- gas-phase dissociation AsCl2(NHtBu) → AsCl2 + NHtBu: CCSD(T)//ωB97X-D3(BJ) (remark: not checked against measurements) 0 K bond dissociation energy 2.88 eV
- SiO₂ film on (112̄0)-oriented 4H-SiC, C atom (bonded to 3 C at 1.56 to 1.57 Å; 0.5 Å from the defect's centre; 6.5 Å into the 4H-SiC from the interface) at a Si vacancy (charge +1; spin moment 1 μB; 6.8 Å into the 4H-SiC from the interface) in a stack: DFT-HSE06 (remark: one small model of the interface; atoms move off their sites) q_IAO(C) in the ground state -0.04 e
- Ti (space group P6₃/mmc, #194), Sc substitutional (Sc_Ti): DFT-r2SCAN Sc magnetic moment 0 μB, minimum Sc-Ti distance 2.93 Å
- low-cristobalite SiO₂ (101) facet terminated by single silanols at 4.9/nm², O atom (in C4H12NO3Si; bonded to O and C) of the adsorbed product of the step O-SiMe2(NMe2)* + O3 → O-SiMe(NMe2)(OOOMe)* (earlier: SiMe2(NMe2)2 binds at O-H and loses NMe2 as HNMe2), areal coverage of 0.61 per square nanometer: r2SCAN ΔSCF on r2SCAN+rVV10 geometries (remark: its lab check passed, but had no case like this; the product may have lower forms) ΔBE_initial(O 1s) vs. substrate peak 1.70 eV
- amorphous ZrF₄, reaction ZrI2* + 2 F* → Zr vacancy + ZrF2I2(g) at a top Zr atom (originally bonded to 6 F), lateral cell area of 1.39 nm²: rev-vdW-DF2//r2SCAN+rVV10 (remark: not checked against measurements; one site of one small amorphous model) etch product desorption energy 1.91 eV
- PbS (space group Fm3̄m, #225), cleavage along the (111) plane, split across an interplanar gap of 1.73 Å, exposing lead on one face and sulfur on the opposite face: DFT-r2SCAN (remark: on a k-mesh that may miss the band edges) theoretical Eg with the two halves rigidly pulled apart by 0.15 Å 0.87 eV, theoretical Eg with the two halves rigidly pulled apart by 0.3 Å 0.90 eV, theoretical Eg with the two halves rigidly pulled apart by 0.45 Å 0.84 eV, theoretical Eg with the two halves rigidly pulled apart by 0.6 Å 0.72 eV, theoretical Eg with the two halves rigidly pulled apart by 0.8 Å 0.54 eV, theoretical Eg with the two halves rigidly pulled apart by 0.95 Å 0.40 eV
- baddeleyite (ZrO₂), Ge-on-Zr substitution next to an Al-on-Zr substitution (Ge_Zr–Al_Zr), most stable configuration of each charge state: DFT-r2SCAN (remark: not checked against measurements) Ω_rel for q = -3 with EF at the valence-band maximum 10.4 Å³, relaxation volume in charge state -3 with the Fermi level at the conduction band minimum 10.0 Å³, change in formation energy per unit tensile biaxial strain in the (001) plane for charge state -3 with the Fermi level at the valence band maximum -40 meV/%, slope of defect formation energy vs. tensile strain, uniaxial stress along [100], charge -3, Fermi level at the valence band edge -190 meV/%
- otherwise clean Si0.75Ge0.25(001)-2×1, band of the Si-H stretch of SiH bonded to three Si (one mode per cell) at the reacting site before the step Cl* + H* → HCl(g) (at neighbouring atoms of two dimers in one row (Si-Cl and Si-H)), lateral cell size 2.4 nm²: DFT-PBEsol average length of the stretching bonds 1.504 Å
- Ge–Ge bond rupture on H₂O attack in aqueous medium (germanium represented by the cluster Ge(GeH₃)(OH)₂–GeH₃), adduct-free direct route in pure H₂O, 6 explicit waters in addition to the reactants: ωB97M-V/SMD//B3LYP-D4 (remark: this method missed its lab check; ωB97M-V's barriers for Ge and SiGe are far above those from measured etch rates) effective activation Gibbs energy at 25 °C (maximum rise above the lowest preceding minimum, reactants included) 129.6 kJ/mol, log10 of the reaction rate per bond in 1/s from the Eyring equation for pure water at 25 °C -9.9
- bare MgO(100) slab, one impact of a neutral 25 eV Ar atom, perpendicular impact aimed 0.62 Å off a top O and 1.48 Å off a top Mg, slab held at 0 K, depths counted downward from the highest host atom, negative above it: r2SCAN molecular dynamics (remark: one trajectory, not a mean) projectile depth after 1.2 fs -3.77 Å, projectile depth after 7.1 fs -3.12 Å, projectile depth after 13 fs -2.47 Å, projectile depth after 19.1 fs -1.82 Å, projectile depth after 26.1 fs -1.19 Å, projectile depth after 42.1 fs -0.52 Å
- reaction Ir(CH2CHCHCH2)(Cp)* + O* → Ir(CH2CHCHCH2)* + cyclo[CH(O)CHCHCHCH]* on Ir(211): harmonic transition-state theory on r2SCAN+rVV10//rev-vdW-DF2 (remark: the same calculation in rev-vdW-DF2 missed its lab check on barriers; the path may rise further; a lower minimum lies just before the saddle; only an estimate, as no saddle converged) common logarithm of the rate constant of the forward reaction in s⁻¹ per site, at 200 °C and unit coverages -11.8, common logarithm of the rate constant of the forward reaction in s⁻¹ per site, at 300 °C and unit coverages -7.5, common logarithm of the rate constant of the forward reaction in s⁻¹ per site, at 400 °C and unit coverages -4.5
- wurtzite AlN (space group P63mc), Si on Al's site next to a vacancy of Al, charge 0, spin 1, about C1 symmetry, nucleus: Al with 4 N at 1.86 to 1.92 Å, 5.03 Å from the atom with the most spin: r2SCAN on HSE06 geometries e²qQ/h of ²⁷Al -3.79 MHz, net spin within the atom's Voronoi cell -0.002 electrons
- β-Si₃N₄, Hf-on-Si substitution next to a Hf-on-Si substitution (Hf_Si–Hf_Si), q = -2: DFT-r2SCAN Q_N (Bader, single atom at r = 2.9 Å from the defect centre) -2.32 e, Q_N (Bader, single atom at r = 3.1 Å from the defect centre) -2.15 e, Q_N (Bader, single atom at r = 3.2 Å from the defect centre) -2.18 e, Q_N (Bader, single atom at r = 3.3 Å from the defect centre) -2.17 e, Q_Si (Bader, single atom at r = 3.6 Å from the defect centre) 3.06 e, Q_Si (Bader, single atom at r = 3.8 Å from the defect centre) 3.08 e
- substitutional Pd on the Ti site in amorphous TiB₂, mean of the per-site values: PBEsol on r2SCAN geometries (remark: not checked against measurements; a learned potential made the glass; some hops end in hardly any well; some hops differ from the host atom's; sites were chosen for an easy hop of the host's atom) excess activation energy of vacancy-mediated hopping over Ti's own (hop barrier difference less vacancy binding) -0.93 eV
- Al₂SbAs (space group P4̄m2, #115), Ar interstitial (Arᵢ), ordered compound, μi set to the pure elements: r2SCAN+rVV10 with HSE06 band edges (remark: a lower state may be missing; not checked against measurements) formation energy with the Fermi level at midgap 3.64 eV, stable charge state q at midgap EF 0.00 e
- La-doped HfO2/SiO2 on Si(001), added F atom (bonded to 1 Si at 1.66 Å and 2 La at 2.67 to 2.68 Å; at the SiO2/HfO2 interface nearest the channel's upper face) at an O vacancy with added F (charge +1; at the SiO2/HfO2 interface nearest the channel's upper face) in a stack: r2SCAN ΔSCF on HSE06 geometries (remark: atoms' shifts narrowly missed their lab check; one small model of the interface; a final state kept from drawing electrons into an empty level) F 1s peak position in binding energy (zero at the Si VBM, one-point experimental calibration) 687.90 eV
- bare alpha-Al₂O₃ (0001), I atom (bonded to Ti, and to Al of the surface; I-Ti 2.88 Å, I-surface Al 2.61 Å) of intact adsorbed TiI4, areal coverage of 0.73 per square nanometer: r2SCAN on r2SCAN+rVV10 geometries (remark: partly dissociated, with a bond stretched by over 18%; at best metastable, as a reacted form is lower) ground-state QTAIM charge of I -0.61 e, QTAIM charge of I in the presence of the core hole, including the hole's charge 0.04 e, ΔN_Bader of the adsorbate (core-hole state minus ground state, overestimates charge transfer) 0.22
- reaction Ni(tmeda)Cl* + AlH(CH3)2Cl* → Ni(tmeda)(CH3)Cl* + AlH(CH3)Cl* on Al-terminated NiAl(100), tmeda: tetramethylethylenediamine: RPBE//rev-vdW-DF2 (remark: a bond is so stretched that an adsorbate may be little more than its pieces; only an estimate, as no saddle converged) barrier height from the separately adsorbed reactants 1.23 eV
- surface reaction Al(CH₃)₂Cl_ad → Al(CH₃)₂_ad + Cl_ad on Al-terminated Al₃Ta(110) in the presence of 8.6 coadsorbed C per nm², simulation cell of 1.4 nm² in the surface plane: r2SCAN+rVV10//rev-vdW-DF2 (remark: this method puts whole depositions too far uphill; the surface itself rearranges; an adsorbed state may be short-lived; it may split as it lands; the layer rearranges into a higher form than its reference, and a lower one may exist; the layer rearranges into a lower form than its reference; the layer has a lower arrangement that the search missed; may include a further rebuilding of the surface) reaction energy relative to isolated adsorbed species, without coadsorbate interactions -0.60 eV
- aqueous oxidation of the Si-Si bond of SiH(OSiH3)2-SiH3 (a cluster model of silicon's native oxide) by H2SO5, 3 extra explicit H2O, preassociated etchant at 1 mol/L, concerted oxidation: ωB97M-V/C-PCM//B3LYP-D4 (remark: this method missed its lab check; the change with temperature is unreliable) per-bond log10 TST rate (rate in s⁻¹) for 1 M preassociated etchant at T = 80 °C -3.9, per-bond log10 TST rate (rate in s⁻¹) for 1 M preassociated etchant at T = 130 °C -3.0
- otherwise clean (110)-oriented InAs surface, reaction Ga(CH3)2* → GaCH3* + CH3* (decomposition of an adsorbed fragment; the group's CH3 moves to a surface In atom that is bonded to its site, and its Ga atom bonds to a surface As atom that is two bonds from its site) at two bonded surface atoms (In-CH3 and As-Ga(CH3)2), 1.57 nm² slab cell: ωB97M-V//r2SCAN+rVV10 (remark: r2SCAN+rVV10 missed its lab check on barriers) activation energy 1.19 eV, activation energy of the reverse reaction 0.46 eV
- wet-etch step in which aqueous F⁻ together with NH₄⁺ breaks the Si-O bond of SiF₃-OSiH₃ (cluster model for SiO₂), 3 more waters included explicitly, 1 mol dm⁻³ etchant with its components already associated, proceeds associatively: LC-ωPBE-D3(BJ)/SMD//B3LYP-D4 (remark: this method missed its lab check; the change with temperature is unreliable) per-bond log10 TST rate (rate in s⁻¹) for 1 M preassociated etchant at T = 80 °C 7.6
- WC (space group P6̄m2, #187), Be diffusion via vacancies, on the C sublattice, in a pair with one C vacancy: DFT-r2SCAN (remark: not checked against measurements; activation energies built on it missed their lab check) Em in the (001) plane 3.25 eV, upper-bound activation energy for migration in three dimensions 4.89 eV, peak energy of the highest impurity–vacancy exchange step, measured from the most strongly bound impurity–vacancy pair 0.79 eV
- V_O+H+F near the interface of amorphous HfO₂ on amorphous InGaZnO₄, within non-crystalline HfO₂, 5.7 Å from interface no. 1: DFT-HSE06 (remark: one site in one model; a lower structure may be missing; not checked against measurements) energy of the passivating reaction with atom exchange against H₂ and F₂ molecules (negative when exothermic), Fermi level mid-gap in amorphous InGaZnO₄ -4.62 eV, ΔEr of passivation by HF incorporation (ΔEr < 0 exothermic), EF = midgap of a-InGaZnO₄ -1.71 eV
- HfO2 (space group Pca21), Ti on Hf's site, charge +2, spin 1, about C1 symmetry, nucleus: O with 2 Hf at 2.17 to 2.28 Å, 1 Ti at 2.25 Å and 1 O at 2.49 Å, with the most spin: r2SCAN on HSE06 geometries (remark: a lower, rearranged state exists; the electron may be partly the host's own; in a test radical the isotropic part was over 25% off the all-electron value) isotropic hyperfine parameter a for ¹⁷O -46.3 MHz, anisotropic part b of the ¹⁷O hyperfine interaction (A∥ = a_iso + 2b) -57.3 MHz
- aqueous-phase Si–H scission by OH⁻ in the SiH(SiH₃)F-H cluster model of Si, 3 additional explicit water molecules, 1 M etchant, associative mechanism: ωB97M-V/SMD//B3LYP-D4 (remark: this method missed its lab check) free energy of intermediate 1 (adduct) at 25 °C with respect to the separated reactants -22.4 kJ/mol, G_rel of intermediate 2 after bond scission and attachment of a new group to the center (25 °C, reference: separated reactants) 17.2 kJ/mol, ΔGPC relative to isolated reactants (T = 25 °C) -94.8 kJ/mol
- amorphous Al₂O₃ with an amorphous ZrO₂ overlayer, Al atom (bonded to 4 O at 1.74 to 1.81 Å; 2.8 Å from the defect's centre; 1.7 Å into the amorphous Al2O3 from the interface) at an O vacancy (charge 0; 0.9 Å into the amorphous Al2O3 from the interface) in a stack: PBEsol ΔSCF on HSE06 geometries (remark: atoms' shifts narrowly missed their lab check; one small model of the interface; includes a wider rearrangement of the stack; the frozen core made Al's shifts 12% off in test molecules) XPS binding-energy shift of Al 2p from the same atom's defect-free value 0.05 eV, contribution of initial-state effects to the aluminum 2p XPS shift compared with the same atom without the defect 0.06 eV, final-state term of ΔEB(Al 2p) relative to the same atom in the defect-free model -0.01 eV
- InGaZnO₄ (amorphous, low density, 5.53 g/cm³), Ga atom (with a share of the trapped electrons; neighbours O at 1.87, 1.91 and 1.92 Å; nearest metal Zn at 2.49 Å; 1.89 Å from the defect) at an O vacancy holding one H (charge -1; as H on metal; the missing O was bonded to 1 Ga and 2 Zn; nearest metals Zn at 1.2 Å, Zn at 1.8 Å, Ga at 1.9 Å, Zn at 3.3 Å and Ga at 3.8 Å): LAK ΔSCF on r2SCAN geometries (remark: not checked against measurements; a learned potential made the glass; it may ionize in a larger cell; metals trap two of the electrons, and in HSE06 such forms are almost never as stable as charge +1; without the cell's charged background, about 0.2 eV higher per unit of positive charge) ΔBE(Ga 2p) relative to the Ga mean in the defect-free film -1.25 eV
- gaseous InMe2Br, name: bromodimethylindium: G0W0@ωB97X-D3(BJ)//ωB97X-D3(BJ) vertical ionization energy from occupied level 1 (counted from the HOMO, degenerate levels as one) 9.6 eV
- reaction Si2Cl6* → 2 SiCl3* on Ni-terminated δ-Ni2Si(100) (axes b < a < c) precovered with 3.8 Cl per nm², simulation cell of 1.05 nm² in the surface plane: harmonic transition-state theory on optB88-vdW//rev-vdW-DF2 (remark: the same calculation in rev-vdW-DF2 missed its lab check on clean surfaces' barriers; the layer rearranges into a higher form than its reference, and a lower one may exist; the barrier may be too high, as the path starts above the reactants' lowest state; the surface itself rearranges; only an estimate, as no saddle converged; may be too fast, as any rise to the separated fragments isn't counted) log10 of the forward rate coefficient in s⁻¹ at 200 °C 5.5, log10 of the forward rate coefficient in s⁻¹ at 300 °C 6.6, log10 of the forward rate coefficient in s⁻¹ at 400 °C 7.4
- TiAlN₂ (space group I4₁/amd, #141), interstitial C diffusion, resting state: C_N + kicked-out N: PBEsol on rescaled r2SCAN geometries (remark: not checked against measurements) activation barrier for 3D migration neglecting zero-point vibrational energy 2.33 eV, activation energy for three-dimensional migration including r2SCAN zero-point energy 2.28 eV
- 4H-SiC (space group P63mc), P on C's site next to P on Si's site, 4H polytype, charge +1, spin 1/2, on the hexagonal site of C and the quasi-cubic site of Si, about Cs symmetry, nucleus: Si with 4 C at 1.87 to 1.91 Å, 3.11 Å from the atom with the most spin, mean of 2 alike: DFT-HSE06 (remark: this charge is never the stable one) net spin within the atom's Voronoi cell 0.013 electrons, s contribution to the site's PAW-sphere spin magnetisation 0.002 electrons, PAW-sphere p spin population of the atom 0.003 electrons, Nd↑ − Nd↓ in the atom's PAW sphere 0.002 electrons